Simulation summary

DFT-HSE06 predicts that Cs2LiTl2Cl5 in I-4m2 has a calculated band-gap energy of 3.86 eV.
the Bethe-Salpeter equation (on r2SCAN's bands) predicts that beta-SnF2 in P212121 has a S1 exciton binding energy (BSE) of 0.828 eV and a singlet–triplet energy gap ΔEST of 849.5 meV.
r2SCAN+D4 gives Sc2O2ICl in Pmm2 a mass per unit volume of 3.76 g cm⁻³ and an energy above the lowest-energy combination of other phases of 30 meV atom⁻¹.
HSE06+D3 gives SnSe2 in Pmc2_1 a magnetization M of 0.00 Bohr magnetons per atom.